{"compound": "Y5HfN6", "space_group": "C2/m", "method": "DFT-PBEsol", "formation energy [eV per atom]": -1.89}
{"compound": "AlNaSiS₄", "space_group": "#82", "method": "SevenNet-l3i5 (machine-learned potential)", "formation energy [eV per atom]": -0.99}
{"compound": "FeMnNi₂", "space_group": "#47", "method": "hybrid DFT (HSE06)", "remark": "doubtful: it includes the strain energy of another functional's geometry", "formation energy [eV per atom]": -0.05}
{"compound": "AlV₂", "space_group": "#139", "method": "SOGGA", "formation energy [eV per atom]": -0.18}
{"compound": "CrBrI₂", "space_group": "#63", "method": "SevenNet-l3i5 (machine-learned potential)", "remark": "not the ground state; doubtful: it includes the strain energy of another functional's geometry", "formation energy [eV per atom]": -0.63}
{"compound": "W₂PtTe₃Se₃", "space_group": "#146", "method": "r2SCAN+rVV10", "formation energy [eV per atom]": -0.05}
{"compound": "BaSrAu2S2F2", "space_group": "P4mm", "method": "DFT (r2SCAN)", "formation energy [eV per atom]": -2.10}
{"compound": "HfAu₂S₂Se", "space_group": "#12", "method": "DFT (r2SCAN)", "remark": "doubtful: it includes the strain energy of another functional's geometry", "formation energy [eV per atom]": -0.75}
{"compound": "Sn4SO7", "space_group": "R3", "method": "DFT (r2SCAN)", "remark": "doubtful: it includes the strain energy of another functional's geometry", "formation energy [eV per atom]": -1.46}
{"compound": "Hf₅InN₄", "space_group": "#12", "method": "DFT (r2SCAN)", "formation energy [eV per atom]": -1.02}
{"compound": "Au2Al", "space_group": "P63/mmc", "method": "DFT-PBEsol", "formation energy [eV per atom]": -0.30, "expt.": "Au2Al (phase not stated): formation enthalpy = -25 kcal/mol (298 K)"}
{"compound": "Pt₃Ti₃Ge₂Si", "space_group": "#44", "method": "DFT (r2SCAN)", "formation energy [eV per atom]": -1.01}
{"compound": "Al₆Rh₂PtCo₂Ru", "space_group": "#25", "method": "DFT (r2SCAN)", "formation energy [eV per atom]": -0.88}
{"compound": "TiHgK₂Se₄", "space_group": "#121", "method": "hybrid DFT (HSE06)", "formation energy [eV per atom]": -1.08}
{"compound": "ordered Ba₂Sr₀.₅Ca₀.₅NBi", "space_group": "#65", "method": "WC", "remark": "doubtful: it includes the strain energy of another functional's geometry", "formation energy [eV per atom]": -0.88}
{"compound": "RhAuCs₂Cl₆", "space_group": "#225", "method": "DFT-PBEsol", "formation energy [eV per atom]": -1.11}
{"compound": "Ga₂Ti₅C₃", "space_group": "#166", "method": "DFT-PBEsol", "formation energy [eV per atom]": -0.87}
{"compound": "WPtS2Se2", "space_group": "Pm", "method": "vdW-DF-cx", "remark": "doubtful: it includes the strain energy of another functional's geometry", "formation energy [eV per atom]": -0.31}
{"compound": "PbBa₂S₃", "space_group": "#164", "system": "ordered, space group P-3m1, 17% unlike pairs", "method": "PET-OMat-S (machine-learned potential)", "formation energy [eV per atom]": -1.56}
{"compound": "Sn₂TiSe₃S₃", "space_group": "#146", "method": "HSE06+D3(BJ)", "remark": "doubtful: it includes the strain energy of another functional's geometry", "formation energy [eV per atom]": -0.73}
{"compound": "CaCo3V4O12", "space_group": "Im-3", "method": "DFT (r2SCAN)", "formation energy [eV per atom]": -2.29}
{"compound": "Ni₅Mn", "space_group": "#65", "method": "SevenNet-l3i5 (machine-learned potential)", "formation energy [eV per atom]": -0.06}
{"compound": "InGa3AsP3", "space_group": "Amm2", "method": "AM05", "formation energy [eV per atom]": -0.30}
{"compound": "BiBaSe₃", "space_group": "#2", "method": "hybrid DFT (HSE06)", "remark": "doubtful: it includes the strain energy of another functional's geometry", "formation energy [eV per atom]": -0.97}
{"compound": "Ga₆NiEu", "space_group": "#123", "method": "optPBE-vdW", "formation energy [eV per atom]": -0.40}
{"compound": "Mg2MnAs2O8", "space_group": "P-1", "method": "DFT-PBEsol", "formation energy [eV per atom]": -1.84}
{"compound": "BaAg2SiSe2Te2", "space_group": "Fmm2", "method": "DFT-PBEsol", "formation energy [eV per atom]": -0.62}
{"compound": "Al4NP2Sb", "space_group": "P3m1", "method": "mBEEF", "formation energy [eV per atom]": -0.48}
{"compound": "CoMg₄STe₄", "space_group": "#82", "method": "hybrid DFT (HSE06)", "remark": "doubtful: it includes the strain energy of another functional's geometry", "formation energy [eV per atom]": -1.01}
{"compound": "Al₄AgLi₃O₈", "space_group": "#166", "method": "DFT (r2SCAN)", "formation energy [eV per atom]": -2.57}
{"compound": "Al6N2P3Sb", "space_group": "Pm", "method": "MACE-MPA-0 (machine-learned potential)", "formation energy [eV per atom]": -0.59}
{"compound": "Y₅S₆", "space_group": "#12", "method": "DFT-PBEsol", "formation energy [eV per atom]": -2.20}